compound	space group	case	theory	result
Sc6PuO12	R-3	-	r²SCAN+U	local magnetic moment on Pu 2.08 μB
Cs₂Fe(CO₃)₂	C2/m	-	r²SCAN+U	average QTAIM atomic volume of Cs 31.9 Å^3; average QTAIM atomic volume of Fe 10.1 Å^3; average QTAIM atomic volume of C 3.4 Å^3; average QTAIM atomic volume of O 14.8 Å^3
Bi2ZnFeO6	P4mm	-	r²SCAN+U	electric field gradient (EFG) Vzz at bismuth nuclei -20.1 ×10²¹ V/m²; η of the EFG at Bi 0.36; Bi quadrupolar coupling magnitude 205 MHz; highest zero-field quadrupole resonance frequency of the Bi nuclei 33.8 MHz; electric field gradient (EFG) Vzz at zinc nuclei -4.81 ×10²¹ V/m²; η of the EFG at Zn 0.00
CsFe₂F₆	Pnma	-	r²SCAN+U	stiffness coefficient c44 31.1 GPa; stiffness coefficient c55 18.1 GPa; stiffness coefficient c66 26.2 GPa
NaYP₂O₇	P2₁	-	r²SCAN	K/μ 1.42; longitudinal sound velocity 4.76 km s⁻¹; transverse speed of sound 2.87 km s⁻¹; vm 3.17 km s⁻¹; Debye characteristic temperature 393 K; minimum lattice thermal conductivity 1.0 W m⁻¹ K⁻¹
YSnS	P4/nmm	-	r²SCAN	450 nm reflectance 34 %; 550 nm reflectance 38 %; 633 nm reflectance 54 %; 650 nm reflectance 54 %
ordered Mg₀.₅Zn₀.₅Ru	P4mm	-	r²SCAN	Zn quadrupolar coupling magnitude 7.34 MHz; highest zero-field quadrupole resonance frequency of the Zn nuclei 2.20 MHz
Tl₂GaNp₃O₁₂	C2/m	-	r²SCAN	total magnetic moment per atom 0.00 Bohr magnetons per atom
ScHf₃Fe₄	R-3m	-	r²SCAN	density of states at the Fermi energy including spin-orbit interaction 0.25 per eV per atom; cohesive energy including spin-orbit coupling 5.15 eV per atom
SrAg₂Sb₂	I4/mmm	-	r²SCAN+rVV10	avg. Im ε_inter for λ from 800 to 2500 nm 16
SrMg₂(AsO₄)₂	P-1	-	r²SCAN	effective electron mass at 10° to the a direction 0.42 m₀; me* at 16° from the (010) plane normal 0.47 m₀; conduction-band effective mass at 15° from [1−11] 0.48 m₀
SnS₂	R-3m	Sn-119 Mossbauer data	r²SCAN+rVV10	⟨δ⟩ relative to CaSnO₃ or SnO₂ 1.08 mm/s
CuAu₂Zn₈	C2/m	-	r²SCAN	volume-specific absorption cross-section σ_abs/V of a small sphere in H₂O (400–700 nm) 15 μm²/μm³; volume-specific absorption cross-section σ_abs/V of a small sphere in H₂O (700–1350 nm) 2.0 μm²/μm³
CaAg2Au4Ge	R-3m	-	r²SCAN	density of states at the Fermi level 0.24 per eV per atom
SmTeI	Pmmn	-	r²SCAN+rVV10 shifted to the HSE06 gap	refractive index along the a axis at 589 nm 2.77; b-axis refractive index at 589 nm 3.04; c-axis refractive index at 589 nm 2.58
Li₆NBr₃	P2₁/c	-	r²SCAN	shortest Li–N distance 1.91 Å; shortest Li–Br distance 2.61 Å
Ca₂La₂Mg₃	Cmmm	-	r²SCAN	density of states at the Fermi level 0.66 per eV per atom
Y₂TaPd₉	P4/mmm	-	r²SCAN	spectral position of the reflectivity minimum 450 nm; reflectivity at the dip wavelength 54 %
Sc₄CoRh₂Ga	R-3m	-	r²SCAN	fractional change in magnetic moment per fractional change in volume 1.62; incompressibility K 118 GPa
NiInO₃	R3c	-	r²SCAN+U	bulk modulus B 164 GPa
As2Te2S	R-3m	-	HSE06	calculated VBM–CBM gap 1.01 eV
Gd2O2(CO3)	Cmcm	-	r²SCAN	electric field gradient (EFG) Vzz at gadolinium nuclei -6.70 ×10²¹ V/m²; η of the EFG at Gd 0.45; Gd quadrupolar coupling magnitude 206 MHz; highest zero-field quadrupole resonance frequency of the Gd nuclei 106 MHz; electric field gradient (EFG) Vzz at carbon nuclei 2.92 ×10²¹ V/m²; η of the EFG at C 0.19
Y₇Pd₂Te₂	Imm2	-	r²SCAN	shortest Y–Pd distance 2.87 Å; shortest Y–Te distance 3.14 Å
YVW₂O₈	P2/c	-	r²SCAN+U	enthalpy of formation -2.60 eV per atom
Au₂InBi	R-3m	-	r²SCAN	average net Bader charge per Au atom -0.69 e; average net Bader charge per In atom 0.76 e; average net Bader charge per Bi atom 0.62 e
perovskite TbCrO₃	-	-	r²SCAN+U	average net Bader charge per Tb atom 2.19 e; average net Bader charge per Cr atom 1.85 e; average net Bader charge per O atom -1.35 e
K₂U₂O₇	P2₁/c	-	r²SCAN	shortest U–O distance 1.86 Å; shortest K–O distance 2.68 Å
SnVSbO6	P42nm	-	r²SCAN+U	electron density-of-states effective mass 0.35 m₀; effective density of states for electrons at room temperature 5.2e+18 per cm³; separation between the lowest conduction band and the next one of the same spin 0.30 eV; effective hole mass 10 m₀; density of states effective mass of holes 11 m₀; Nv at room temperature 9.5e+20 per cm³
PrAs₂	P2₁/c	-	r²SCAN	distance between nearest arsenic atoms 2.47 Å; shortest Pr–As distance 3.04 Å
LaPdSn₃	Pmn2₁	-	r²SCAN	interband contribution to ε2 at 0.5 eV 23; interband contribution to ε2 at 0.75 eV 33; interband contribution to ε2 at 1 eV 43; interband contribution to ε2 at 1.25 eV 43; interband contribution to ε2 at 1.5 eV 36; interband contribution to ε2 at 2 eV 29
SrLa₄Al₄TiO₁₅	Cmmm	-	r²SCAN	slope of Eg versus pressure 14.3 meV/GPa; calculated change in band gap per unit volumetric strain -2.94 eV; incompressibility K 205 GPa
LaAs	Pm-3m	-	r²SCAN+rVV10	shortest La–As distance 3.23 Å